DFT results

With r²SCAN+D3(BJ), we obtain for In3B5N5P3 (P3m1) a V/N of 12.1 A^3/atom.

With DFT-PBEsol, we obtain for Ca2YFe3O8 (P4/mmm) (remark: doubtful) an enthalpy of formation of -2.24 eV atom⁻¹.

With DFT-HSE06, we obtain for NaLa2TlSe3S (P1) a V/N of 30.2 A^3/atom.

Calculations on MnTiMoCo (P4mm) with DFT-PBEsol yield an orbital magnetic moment of the most magnetic element of 0.001 μB.